First-principles data

transition-state theory on rev-vdW-DF2//r2SCAN+rVV10 gives the reaction Si-H* + MoOCl4 → Si-MoOCl3* + HCl on Si(110) at 1 ML H coverage (one H on every top-layer Si) (1.25 nm² surface unit cell, gas-phase pressure of 10 Pa) (remark: this method missed its lab check on sticking probabilities; a lower path may exist; a spin crossing wasn't calculated; an electron probably moves on adsorption; its electronic state is in doubt) a log10(r_net / s⁻¹) per site at 150 °C, competing reactions neglected of -9.1, a log10(r_net / s⁻¹) per site at 250 °C, competing reactions neglected of -7.0, a log10(r_net / s⁻¹) per site at 350 °C, competing reactions neglected of -5.5 and a log10(r_net / s⁻¹) per site at 450 °C, competing reactions neglected of -4.3.

transition-state theory on r2SCAN+rVV10 predicts that the reaction [C6H5N]H* + Hf(NEtMe)4 → [C6H5N]Hf(NEtMe)3* + HNEtMe (Hf(NEtMe)4 = tetrakis(ethylmethylamido)hafnium) at a full inhibitor layer of aniline (bound by aniline → C6H6N* + ½ H2; 2.7 per nm²) on bare W(110) (1.48 nm² cell, gas at 10 Pa) (remark: not checked against measurements; with estimated vibrations) has a log10(r_net / s⁻¹) per site at 150 °C, competing reactions neglected of -3.3, a log10(r_net / s⁻¹) per site at 250 °C, competing reactions neglected of -4.0 and a log10(r_net / s⁻¹) per site at 350 °C, competing reactions neglected of -4.5.

transition-state theory on rev-vdW-DF2//r2SCAN+rVV10 gives the reaction C11H19O2* + H2 → Hthd + H* at a full inhibitor layer of 2,2,6,6-tetramethyl-3,5-heptanedione (enol) (bound by Hthd → C11H19O2* + ½ H2; 1.3 per nm²) on bare Mo(110) (1.54 nm² cell, gas at 10 Pa) (remark: r2SCAN+rVV10 missed its lab check on layers' densities and losses; a bond of the adsorbed molecule is much longer than in the gas; a higher saddle may lie on the way) a log10(r_net / s⁻¹) per site at 150 °C, competing reactions neglected of -24.5, a log10(r_net / s⁻¹) per site at 250 °C, competing reactions neglected of -18.0, a log10(r_net / s⁻¹) per site at 350 °C, competing reactions neglected of -13.6 and a log10(r_net / s⁻¹) per site at 450 °C, competing reactions neglected of -10.5.

transition-state theory on rev-vdW-DF2//r2SCAN+rVV10 predicts that the reaction Ru(CO)3(dmbd·H)* + H2 → Ru(CO)2(dmbd·H)(H2)* + CO on amorphous WO3 with 4.1 OH per nm² (a model of tungsten's native oxide), carrying the product of O-H* + Ru(dmbd)(CO)3 → O-Ru(CO)3(dmbd·H)* (1.46 nm² surface unit cell, gas-phase pressure of 10 Pa) (remark: not checked against measurements; one patch of a glass that a learned potential made; the ligand could probably leave far faster unaided; the saddle may be that of another motion; with estimated vibrations) has a log10(r_net / s⁻¹) per site at 150 °C, competing reactions neglected of -9.6, a log10(r_net / s⁻¹) per site at 250 °C, competing reactions neglected of -6.5, a log10(r_net / s⁻¹) per site at 350 °C, competing reactions neglected of -4.5 and a log10(r_net / s⁻¹) per site at 450 °C, competing reactions neglected of -3.0.

transition-state theory on r2SCAN+rVV10 gives the reaction GaCl3 → GaCl2* + Cl* at a full inhibitor layer of aniline (bound by aniline → C6H6N* + ½ H2; 4.5 per nm²) on bare TiN(100) (1.78 nm² cell, gas at 10 Pa) (remark: not checked against measurements; from a constrained structure, not a true saddle; its electronic state is in doubt; other bonds change too; the product can fall back, so it assumes a further step that takes 1 s; the top may be a constrained point on the way into the layer; with estimated vibrations) a log10(r_net / s⁻¹) per site at 150 °C, competing reactions neglected of -9.0, a log10(r_net / s⁻¹) per site at 250 °C, competing reactions neglected of -9.6 and a log10(r_net / s⁻¹) per site at 350 °C, competing reactions neglected of -10.1.

transition-state theory on rev-vdW-DF2//r2SCAN+rVV10 predicts that the reaction O-[C3H9Si]* + Ru(EtCp)(NC4H4) → O-Ru(NC4H4)* + [C3H9Si]EtCp (Ru(EtCp)(NC4H4) = (ethylcyclopentadienyl)(pyrrolyl)ruthenium) at a full inhibitor layer of (dimethylamino)trimethylsilane (bound by SiMe3(NMe2) + H* → SiC3H9* + C2H7N; 2.8 per nm²), less one molecule per cell, on amorphous SiO2 with 4.1 OH per nm² (1.45 nm² cell, gas at 10 Pa) (remark: not checked against measurements; a higher saddle may lie on the way; from a constrained structure, not a true saddle; one patch of a glass that a learned potential made; the slab has a lower form; with estimated vibrations) has a log10(r_net / s⁻¹) per site at 150 °C, competing reactions neglected of -42.0, a log10(r_net / s⁻¹) per site at 250 °C, competing reactions neglected of -34.4 and a log10(r_net / s⁻¹) per site at 350 °C, competing reactions neglected of -29.2.

transition-state theory on HSE06-D3(BJ)//r2SCAN+rVV10 predicts that the reaction Hf(NMe2)4 → HfC8H24N4(H)* (in which the surface's O-H bond parts, with what it took from the surface in brackets; Hf(NMe2)4 = tetrakis(dimethylamido)hafnium) at a full inhibitor layer of isopropanol (bound by iPrOH + OH* → C3H7O* + H2O; 5.0 per nm²) on amorphous HfO2 with 6.7 OH/nm² (1.19 nm² surface unit cell, gas-phase pressure of 10 Pa) (remark: not checked against measurements; a product has no bond to the surface, and might desorb; one patch of a glass that a learned potential made; the product can fall back, so it assumes a further step that takes 1 s; with estimated vibrations) has a log10(r_net / s⁻¹) per site at 150 °C, competing reactions neglected of -30.7, a log10(r_net / s⁻¹) per site at 250 °C, competing reactions neglected of -28.8 and a log10(r_net / s⁻¹) per site at 350 °C, competing reactions neglected of -27.5.

transition-state theory on optB88-vdW//r2SCAN+rVV10 gives the reaction MoOF3* + H2 → MoHOF2* + HF on disordered RuO2 layer on Ru(0001), with 3.8 OH per nm² (a model of ruthenium's native oxide), carrying the product of O-H* + MoOF4 → O-MoOF3* + HF (1.57 nm² surface unit cell, gas-phase pressure of 10 Pa) (remark: not checked against measurements; its electronic state is in doubt; one patch of a glass that a learned potential made) a log10(r_net / s⁻¹) per site at 150 °C, competing reactions neglected of -15.6, a log10(r_net / s⁻¹) per site at 250 °C, competing reactions neglected of -12.1, a log10(r_net / s⁻¹) per site at 350 °C, competing reactions neglected of -9.8 and a log10(r_net / s⁻¹) per site at 450 °C, competing reactions neglected of -8.1.

transition-state theory on rev-vdW-DF2//r2SCAN+rVV10 predicts that the reaction C4H7O2* → C4H7O* + O* at a full inhibitor layer of butanoic acid (bound by nPrCOOH → C4H7O2* + ½ H2; 6.1 per nm²) on clean copper (111) surface (1.48 nm² supercell) (remark: r2SCAN+rVV10 missed its lab check on layers' densities and losses; faster ways of decomposing weren't searched; the product can fall back, so it assumes a further step that takes 1 s; the products may lie far above their lowest places; with estimated vibrations) has a log10(r_net / s⁻¹) per site at 150 °C, competing reactions neglected of -21.1, a log10(r_net / s⁻¹) per site at 250 °C, competing reactions neglected of -17.1, a log10(r_net / s⁻¹) per site at 350 °C, competing reactions neglected of -14.4 and a log10(r_net / s⁻¹) per site at 450 °C, competing reactions neglected of -12.5.

transition-state theory on rev-vdW-DF2//r2SCAN+rVV10 predicts that the reaction C4H11O3Si* + H2 → Si(nBu)(OH)3 + H* at a full inhibitor layer of butyltrihydroxysilane (bound by Si(nBu)(OH)3 + OH* → SiC4H11O3* + H2O; 3.6 per nm²) on amorphous Al2O3 with 7.2 OH per nm² (1.11 nm² cell, gas at 10 Pa) (remark: r2SCAN+rVV10 missed its lab check on layers' densities and losses; one patch of a glass that a learned potential made; the slab has a lower form) has a log10(r_net / s⁻¹) per site at 150 °C, competing reactions neglected of -24.7, a log10(r_net / s⁻¹) per site at 250 °C, competing reactions neglected of -19.6, a log10(r_net / s⁻¹) per site at 350 °C, competing reactions neglected of -16.2 and a log10(r_net / s⁻¹) per site at 450 °C, competing reactions neglected of -13.7.

transition-state theory on r2SCAN+rVV10 gives the reaction AlHMe2 → AlHMe* + Me* (AlHMe2 = hydridodimethylaluminium) on clean ruthenium (0001) surface (1.01 nm² surface unit cell, gas-phase pressure of 10 Pa) (remark: this method missed its lab check on sticking probabilities; an upper limit; no saddle was found; other bonds change too) a log10(r_net / s⁻¹) per site at 150 °C, competing reactions neglected of 4.5, a log10(r_net / s⁻¹) per site at 250 °C, competing reactions neglected of 4.5, a log10(r_net / s⁻¹) per site at 350 °C, competing reactions neglected of 4.4 and a log10(r_net / s⁻¹) per site at 450 °C, competing reactions neglected of 4.4.

transition-state theory on HSE06-D3(BJ)//r2SCAN+rVV10 gives the reaction SiMe3(NMe2) → SiMe3* + NMe2* (SiMe3(NMe2) = (dimethylamino)trimethylsilane) on amorphous Ta2O5 with 4.7 OH/nm² (1.27 nm² surface unit cell, gas-phase pressure of 10 Pa) (remark: r2SCAN+rVV10 missed its lab check on sticking probabilities; one patch of a glass that a learned potential made; the product can fall back, so it assumes a further step that takes 1 s; the slab has a lower form; with estimated vibrations) a log10(r_net / s⁻¹) per site at 150 °C, competing reactions neglected of 0.5.

transition-state theory on r2SCAN+rVV10 predicts that the reaction O-H* + MoO2Cl2 → O-MoO2Cl* + HCl at a full inhibitor layer of ethanol (bound by EtOH + OH* → C2H5O* + H2O; 3.4 per nm²) on amorphous MoO3 slab with a surface OH density of 4.1 per nm², modeling the native oxide on molybdenum (1.46 nm² surface unit cell, gas-phase pressure of 10 Pa) (remark: not checked against measurements; from a constrained structure, not a true saddle; one patch of a glass that a learned potential made; the separated products may be too high; with estimated vibrations) has a log10(r_net / s⁻¹) per site at 250 °C, competing reactions neglected of -2.3, a log10(r_net / s⁻¹) per site at 400 °C, competing reactions neglected of -2.0 and a log10(r_net / s⁻¹) per site at 550 °C, competing reactions neglected of -1.8.

transition-state theory on ωB97M-V//r2SCAN+rVV10 gives the reaction Ru(dmpd)* + H2 → RuH* + Hdmpd on amorphous Si3N4 with 4.3 NH2 and 4.3 NH per nm², carrying the product of N-H* + Ru(dmpd)2 → N-Ru(dmpd)* + Hdmpd (1.16 nm² surface unit cell, gas-phase pressure of 10 Pa) (remark: not checked against measurements; a spin crossing wasn't calculated; its edge-sharing tetrahedra may be unusually reactive; one patch of a glass that a learned potential made; the precursor's own reaction is doubtful; the product can fall back, so it assumes a further step that takes 1 s; the saddle covers only part of the step; the slab has a lower form) a log10(r_net / s⁻¹) per site at 150 °C, competing reactions neglected of -16.4, a log10(r_net / s⁻¹) per site at 250 °C, competing reactions neglected of -13.3, a log10(r_net / s⁻¹) per site at 350 °C, competing reactions neglected of -9.6 and a log10(r_net / s⁻¹) per site at 450 °C, competing reactions neglected of -7.0.

transition-state theory on r2SCAN+rVV10 predicts that the reaction Si2H6 → SiH2(SiH3)* + H* on Ge(100)-2×1:H, with a single H on every dimer atom (1.28 nm² surface unit cell, gas-phase pressure of 10 Pa) (remark: this method missed its lab check on sticking probabilities; with estimated vibrations) has a log10(r_net / s⁻¹) per site at 150 °C, competing reactions neglected of -17.6, a log10(r_net / s⁻¹) per site at 250 °C, competing reactions neglected of -13.9, a log10(r_net / s⁻¹) per site at 350 °C, competing reactions neglected of -11.4 and a log10(r_net / s⁻¹) per site at 450 °C, competing reactions neglected of -9.8.